Computed values

compound & system & method & remark & ⁶⁷Zn quadrupole coupling constant (C_Q) [MHz] \\
\hline
amorphous InGaZnO4 of low density (5.24 g/cm³) & Zn atom (bonded to 4 O at 1.89 to 2.02 Å), defect-free, quenched sample 4 & HSE06 on r2SCAN geometries & such values missed their lab check; a learned potential made the glass; the sign means little, as η is near 1 & 20.3 \\